Computed values

When a neutral silver vacancy (site 3 of 4) in Ag4CuIn3 (space group P3m1, No. 156) (32-site supercell, all Δμ = 0 relative to the elemental phases) is calculated with DFT (PBEsol) (remark: doubtful: the cell's symmetry or starting geometry may have kept it from a lower structure), the formation energy is 0.85 eV. We ran DFT (r2SCAN) on the (110) surface of NbPt2 (space group I4/mmm, No. 139) (film 9.6 angstroms in thickness) and found that its surface energy is 1.83 J/m2. We ran r²SCAN+D3(BJ) on the (110) surface of AgCu7 (space group P4/mmm, No. 123) (film 7.4 angstroms in thickness) (remark: doubtful: it includes the strain energy of another functional's geometry) and found that its surface energy is 2.02 J/m2. When neutral interstitial oxygen in Cu2KSe4Ta (space group Pm, No. 6) (32-site supercell, all Δμ = 0 relative to the elemental phases) is calculated with r²SCAN+rVV10, the formation energy is -1.17 eV. We ran MS1 on a tin atom occupying an aluminum lattice site (10-fold site) in Al5Ni (space group I4/mcm, No. 140) (1/40 substitution) and found that its density of states within about 0.4 eV of the Fermi energy is 0.270 states/eV per atom. When Pd substituting for Pt in Ca3Pt2In3 (space group P31m) (1 in 6) is calculated with mBEEF, the density of states within about 0.4 eV of the Fermi energy is 0.518 states/eV per atom. We ran mBEEF on a cobalt atom occupying a magnesium lattice site in C2Mg (space group P42/mnm, No. 136) (1/16 substitution) and found that its M_tot per cell is 0.999 Bohr magnetons and its largest on-site spin moment is 1.066 Bohr magnetons. When Cu2MnZn6 (space group C2/m, No. 12) is calculated with r²SCAN+rVV10 (remark: not the ground state), the density of states within about 0.2 eV of the Fermi energy is 0.328 states/eV per atom, the DOS spin polarization near E_F is -27.91 % and the largest on-site spin moment is 3.863 Bohr magnetons. We ran DFT (PBEsol) on a neutral tantalum-on-vanadium antisite (site 1 of 2) in O6TaTiV2 (space group R3, No. 146) (40-site supercell, all Δμ = 0 relative to the elemental phases) and found that its formation energy is 0.81 eV. We ran DFT (r2SCAN) on the (010) surface of orthorhombic GeNi (space group Pnma, No. 62) (film 5.1 angstroms in thickness) and found that its average distance from each atom to its closest neighbor is 2.299 Å, its z_max − z_min of the slab's atomic positions is 3.286 Å and its shortest nearest-neighbor distance is 2.294 Å. When a copper atom occupying a nickel lattice site (site 1 of 5) in CoFe3Ni12 (space group P4/mmm, No. 123) (8.33% Cu-doped) is calculated with TM, the density of states within about 0.4 eV of the Fermi energy is 0.928 states/eV per atom, the DOS spin polarization near E_F is -66.17 %, the M_tot per cell is 18.06 Bohr magnetons and the largest on-site spin moment is 2.935 Bohr magnetons. When a titanium atom occupying an indium lattice site in Bi2Te3-type In2Te3 (space group R-3m, No. 166) (1/14 substitution) is calculated with r²SCAN+D3(BJ), the density of states within about 0.4 eV of the Fermi energy is 0.270 states/eV per atom.